Calculated properties

cubic Al4SbAs3 (P-43m) | DFT (PBE) | incompressibility: 61 GPa
orthorhombic TiTaAl6 (Cmmm) | DFT (r2SCAN) | near-Fermi-level density of states (DOS, window half-width ≈ 0.2 eV): 0.265 states/eV per atom
Li3ScGa2S6, nanosheet, using the Li3AlGa2S6 cell parameters | DFT (PBE) | computed E_g^dir: 2.773 eV
tetragonal AgBiO2 (P4mm) | SevenNet-l3i5 (machine-learned potential) | atomic volume: 17 Å³/atom
rhombohedral FeS (R-3m) | DFT (PBEsol) | total magnetic moment per atom: 0.0 μB/atom
tetragonal TaGe2 (I4/mmm), using the MoGe2 cell parameters | PET-OMAD-S (machine-learned potential) | lowest q = 0 optical phonon frequency ν_opt (minus sign if imaginary): 194.0 cm⁻¹
SnGe2SiS5 (Cm) | DFT (PBE) | avg. NN distance at the Sn site (6 neighbors): 2.866 angstrom
trigonal NbPt2S2Te4 (P3m1), biaxially strained by -1% in the (0001) plane | DFT (PBEsol) | near-Fermi-level density of states (DOS, window half-width ≈ 0.2 eV): 0.546 states/eV per atom
ZrN (P63/mmc), +0.75% uniaxial strain along [11-20] | DFT (PBEsol) | computed bandgap: 0.0 eV [lab value: unstrained ZrN (NaCl type, Fm-3m): band gap = 0 eV (a metal, no gap)]
orthorhombic CdMgBr2I2 (Pmm2) | DFT (LDA) | enthalpy of formation: -1.2 eV atom⁻¹
rhombohedral SiGe (R3m), biaxially strained by +1% in the (0001) plane | DFT (r2SCAN) | ΔE vs. the undeformed cell: 2.700 meV atom⁻¹ | average in-plane stress (tensile positive): 1.990 GPa
CdHgSTe (P3m1), +1.2% uniaxial strain along [0001] | WC | computed bandgap: 0.0 eV
orthorhombic AlCoPtNi (Pmm2) | EAM (force field) (remark: without LO-TO splitting) | top zone-centre optical mode: 296 cm⁻¹
trigonal Cd3SeTe2 (P3m1) | rev-vdW-DF2 (remark: doubtful: it includes the strain energy of another functional's geometry) | enthalpy of formation: -0.4 eV atom⁻¹
tetragonal Ca4SbI5 (I4/mmm) | PBE+D3(BJ) | atomic volume: 40 Å³/atom
monoclinic TaVO5 (P2_1/m) | DFT (PBEsol) | density: 5.767 g/cm^3 | mean NN distance: 1.803 angstrom | a: 3.898 angstrom | unit cell dimension b: 3.718 angstrom | lattice constant c: 12.39 angstrom | conventional unit-cell parameter β: 90.05 degrees